{"formula": "SiH3–Cl bond-breaking step SiH3Cl* → SiH3* + Cl* on Si-terminated t-WSi2(112) with 4.0 N(CH3)2 nm⁻² preadsorbed", "case": "slab area 1.24 × 10⁻¹⁴ cm² per cell", "xc": "RPBE//rev-vdW-DF2", "remark": "the barrier may be too high, as the path starts above the reactants' lowest state", "transition-state energy relative to the separately adsorbed products [eV]": 2.57, "apparent activation energy relative to the gas-phase reactant [eV]": 2.73, "change in transition-state energy from the clean surface, with both energies relative to the gas [eV]": 2.13}